DFT results

| formula | space group | case | method | remark | distance between the Ir-Ir neighbours that the load stretches most (at 10% tensile strain) [Å] | distance between the Ir-Ir neighbours that the load stretches most (at 12.5% tensile strain) [Å] | distance between the Ir-Ir neighbours that the load stretches most (at 15% tensile strain) [Å] | distance between the Ir-Ir neighbours that the load stretches most (at 17.5% tensile strain) [Å] | distance between the Ir-Ir neighbours that the load stretches most (at 20% tensile strain) [Å] | distance between the Ir-Ir neighbours that the load stretches most (at 22.5% tensile strain) [Å] |
|---|---|---|---|---|---|---|---|---|---|---|
| Ir | #225 | constant hydrostatic P = 8 GPa, tension ∥ [111], other σ$_{ij}$ relaxed, σ and ε referenced to the state under P alone | r2SCAN | past the first instability in r2SCAN | 2.869 | 2.913 | 2.957 | 3.002 | 3.048 | 3.093 |